[LAK ΔSCF on r2SCAN geometries] metal-insulator-metal stack (amorphous HfO₂, Ti₃AlC(001) electrodes), Ti atom (bonded to 1 N at 2.01 Å, 1 O at 2.01 Å, 1 C at 2.08 Å and 2 Al at 2.89 to 3.11 Å; bonded to the added N; in the electrode's outer plane) at interstitial N (0.3 Å outside the electrode's outer plane) in a stack (remark: atoms' shifts narrowly missed their lab check; one small model of the interface; the stack's own moments are left out): Ti 2p core-level shift relative to the same atom in the defect-free structure = 0.25 eV
[r2SCAN ΔSCF] metal-insulator-metal stack (amorphous HfO₂, TiN(001) electrodes), Ti atom (bonded to 5 N at 1.98 to 2.17 Å and 1 F at 2.03 Å; bonded to the added F; in the electrode's outer plane) at interstitial F (1.7 Å into the amorphous HfO2 from the electrode's outer plane) in a stack (remark: atoms' shifts narrowly missed their lab check; one small model of the interface; the stack has a lower, rebuilt form; includes a wider rearrangement of the stack; atoms move off their sites): Ti 2p core-level shift relative to the same atom in the defect-free structure = -0.07 eV
[r2SCAN ΔSCF] tetragonal SrTiO₃ in I4/mcm, defect pair of a La-for-Sr substitution and an O vacancy, charge +3, on the O site with 2 Ti at 1.96 Å and 4 Sr at 2.67 to 2.85 Å, atom: Ti with 5 O at 1.78 to 1.95 Å, 2.1 Å from the defect (remark: such values missed their lab check, which had only other elements): E_B(Ti 2p) − E_B(Ti 2p, perfect crystal) = -0.23 eV, initial-state Ti 2p binding-energy shift with respect to the pristine crystal = -0.37 eV, final-state contribution to the Ti 2p core-level shift relative to the perfect crystal = 0.14 eV